Computed values

Formula & Case & Functional & Remark & Impurity segregation energy at the preferred site with respect to an interstitial position in bulk Si (negative = exothermic) [eV] \\
\hline
interstitial Cu at the Σ5 (001) twist grain boundary in diamond-cubic Si & charge +1, one solute atom per 1.48 nm² & GGA-PBEsol & not checked against measurements; no finite-size charge correction & -0.61 \\